Task: estimate the PBE+D3(BJ) result for rhombohedral PdPtAsI (R3m).
Answer: volume 20.9 Å³ per atom